A-La2O3, cobalt-on-lanthanum substitution, net magnetization 3 μB (q = -1), 2 μB (q = -2), metastable geometry for q = -1 by hybrid DFT (HSE06) (remark: it has rearranged away from the named sites; a real capture probably passes through an excited state; such barriers missed their lab check, and real ones can be far lower) → classical e⁻ capture barrier (CCD curve crossing, q_initial = -1) 0.06 eV, Marcus activation energy for electron capture by the defect in charge state -1 0.05 eV
gas-phase oxidative addition of SiHCl3 to Pt(CH3)2 to form PtH(SiCl3)(CH3)2 by ωB97X-D3(BJ) → Hirshfeld charge of Pt in the first reactant 0.17 e, r(Si-H) for the reacting bond of reactant 2 1.47 Å, second-reactant Mayer bond order for the Si–H bond that undergoes reaction 0.94, Si Hirshfeld charge (reactant 2) 0.35 e
(101) surface of α-cristobalite SiO2 with 4.9 Q³ silanols/nm², band of the Si-O stretch of OH bonded to Hf and Si (one mode per cell) at the reacting site before the step O-HfCl3* + O → O-HfOCl2* + Cl (earlier: HfCl4 binds at O-H and loses Cl as HCl), computational cell 1.6 nm² in area by rev-vdW-DF2 → ⟨d⟩ of the stretching bonds 1.688 Å
reaction Ni(EtCp)2* → Ni(cyclo[C(CHCH3)CHCHCHCH])(EtCp)* + H* on Al-terminated NiAl(100) by harmonic transition-state theory on r2SCAN+rVV10//rev-vdW-DF2 (remark: the same calculation in rev-vdW-DF2 missed its lab check on barriers) → log10 of the rate constant of the forward reaction in s⁻¹ at 200 °C 5.3, log10 of the rate constant of the forward reaction in s⁻¹ at 300 °C 6.7, log10 of the rate constant of the forward reaction in s⁻¹ at 400 °C 7.8, log10 of the reactive uptake coefficient per gas-surface collision at T = 300 °C 0.0
sapphire (Al2O3), complex of a chlorine-on-oxygen substitution and an yttrium-on-aluminum substitution, charge +2, spin 1/2, about C1 symmetry, nucleus: Cl with 3 Al at 2.15 to 2.25 Å and 1 Y at 2.55 Å, part of the defect, 6.12 Å from the atom with the most spin by DD-PBE0 on HSE06 geometries (remark: the isotropic part lacks core polarization) → isotropic part of the ³⁵Cl hyperfine interaction 0.45 MHz, anisotropic ³⁵Cl hyperfine parameter b (A∥ = a + 2b) 0.41 MHz
reaction H2* + Cl* → HCl* + H* on Al/Cu-terminated η2-CuAl(001) (axes b < c < a) by harmonic transition-state theory on optB88-vdW//rev-vdW-DF2 (remark: the same calculation in rev-vdW-DF2 missed its lab check on barriers) → 200 °C forward rate constant per site at unit coverages, log10(k/s⁻¹) -8.7, 300 °C forward rate constant per site at unit coverages, log10(k/s⁻¹) -5.3, 400 °C forward rate constant per site at unit coverages, log10(k/s⁻¹) -2.9, common logarithm of the rate constant of the back reaction in s⁻¹ per site, at 300 °C and unit coverages 8.4
bromine-passivated Ge(100)-2×1 surface with one bromine atom on each dimer atom, etch step (*Ge)2(*GeBr)GeBr + H2O(g) → (*Ge)2(*GeBr)Ge(OH) + HBr(g) (H2O replacing Br), simulation box with 1.28 nm² in-plane area by r2SCAN+rVV10 → ZPE correction to the activation energy from the adsorbed state -0.13 eV, ZPE correction to the transition-state energy relative to the separated reactants -0.06 eV, ΔZPE for reactant adsorption 0.07 eV, zero-point contribution to ΔE_rxn from separated reactants to separated products -0.07 eV
clean GaN(11-20) surface, neutral Sc atom on Ga's site, slab model with a 1.14 nm² lateral cell by rev-vdW-DF2//r2SCAN+rVV10 (remark: r2SCAN+rVV10 missed its lab check) → segregation energy E(top atomic layer) − E(atomic layer 5) -0.65 eV, segregation energy from the fifth to the second atomic layer (negative if favourable) -0.10 eV, fifth-to-third atomic layer segregation energy ΔE_seg (negative when energetically favored) -0.03 eV, segregation energy from layer 5 to layer 4, negative if favorable 0.03 eV
interstitial H near the interface of SiO2 on Si(001) (model 3), 1.3 Å into the amorphous SiO2 from interface 1, bonded to 1 Si at charge +1, bonded to 1 Si at charge -1 by HISS (remark: one site in one model; one charge is only metastable; its rebonding leaves an atom further out short of a bond; the same calculation in HSE06 missed its lab check) → Et − Ev (+1/-1), Si 1.57 eV
4H-SiC [P63mc], Ga on Si's site next to vanadium (V, which isn't a vacancy) on Si's site, on the hexagonal site of Si and the quasi-cubic site of Si, net spin 0 μB at charge 0 and 1 μB at charge -1 by HSE06 + one-dimensional multiphonon theory (remark: other routes probably dominate; such values missed their lab check badly, and real capture can be far faster) → electron capture cross section by direct multiphonon emission at 300 K for the defect in charge state 0 1.3e-21 cm², electron capture cross section by direct multiphonon emission at 150 K for the defect in charge state 0 1.3e-21 cm², electron capture cross section by direct multiphonon emission at 450 K for the defect in charge state 0 2.3e-21 cm², Cn (300 K, direct multiphonon capture, defect charge q = 0 before capture) 2.7e-14 cm³/s, apparent activation energy for thermally activated electron capture, from σn(T) near 300 K, capture at charge 0 0.02 eV, direct multiphonon hole capture cross-section at 300 K, charge state -1 9.6e-20 cm²
monoclinic HfO2(-111) hydroxylated to 2.3 bridged and 2.3 terminal OH groups/nm², surface O atom (bonded to 2 Hf, and to Sn of the adsorbate; accepting an H bond from O; 0.6 Å below the adsorbate-free surface's top heavy atom) beside intact adsorbed SnCl4, coverage = 0.76/nm2 by HSE06 ΔSCF on r2SCAN+rVV10 geometries (remark: its lab check passed, but had no case like this; a bond of the surface opens) → binding energy Eb of the oxygen 1s level with respect to the vacuum level of the surface without adsorbates (calibrated to one measured line) 535.90 eV, EB(O 1s) − EB(substrate O 1s) 0.70 eV
TaP [I41md], free-standing 0.57 nm thick (001) film, 4 atomic layers, unlike faces with the top one Ta-terminated, with 9 F atoms/nm² adsorbed in an ordered layer on the top face, 300 K, current along the less conductive in-plane <100> axis by PBEsol + non-self-consistent spin-orbit coupling on rescaled r2SCAN geometries (remark: not checked against measurements) → ballistic conductance per unit width at E − EF = -0.2 eV 2.77 G₀/nm, ballistic conductance per unit width at E − EF = -0.1 eV 2.46 G₀/nm, ballistic conductance per unit width at E − EF = +0.1 eV 2.73 G₀/nm, ballistic conductance per unit width at E − EF = +0.2 eV 2.34 G₀/nm
AlN(0001), with three F for every four top Al atoms, C atom (bonded to 3 H and Al) of intact adsorbed AlMe3, coverage 1.00 per nm² by r2SCAN ΔSCF on r2SCAN+rVV10 geometries (remark: its lab check passed, but had no case like this; the slab has an unscreened polarization field; the slab's own field lowers the top's lines by roughly 0.55 eV against the substrate's; a bond of the surface opens) → binding energy Eb of the carbon 1s level with respect to the vacuum level of the surface without adsorbates (calibrated to one measured line) 289.19 eV
SiO2/Si0.75Ge0.25(001) system with the in-plane lattice parameter fixed to that of Si, Ge atom (bonded to 3 Si at 2.42 to 2.59 Å and 1 Ge at 2.43 Å; 3.6 Å from the defect's centre; 6.5 Å into the Si0.75Ge0.25 from the other interface) at a Si vacancy (charge -1; spin moment 1 μB; 8.9 Å into the Si0.75Ge0.25 from the interface) in a stack by r2SCAN ΔSCF on HSE06 geometries (remark: atoms' shifts narrowly missed their lab check; one small model of the interface; the alloy is an ordered stand-in; the mean of any spin-split line) → Ge 2p core-level shift (CLS) from the mean binding energy inside the Si0.75Ge0.25 in the absence of the defect -0.50 eV
H interstitial in the interfacial region of amorphous SiO2 on the (-201) surface of β-Ga2O3, 5.2 Å into the β-Ga2O3 from interface 2, bonded to 1 O at charge +1, bonded to 2 Ga at charge -1 by HISS (remark: one site in one model; one charge is only metastable; the H stays a proton, with its electrons on the stack's own atoms; the same calculation in HSE06 missed its lab check) → charge transition level (CTL) +1/0 with the β-Ga2O3 VBM set to zero 5.54 eV
non-crystalline In-Ga oxide of metal composition In:Ga = 1:1, Ga atom (neighbours O at 1.82, 1.83, 1.86 and 1.88 Å; nearest metal Ga at 2.78 Å), pristine, quenched model 7 by DFT (r2SCAN) (remark: not checked against measurements; a learned potential made the glass) → Ga 1s XPS binding energy shift (initial-state approximation) referenced to the mean of all Ga sites in the defect-free film -0.06 eV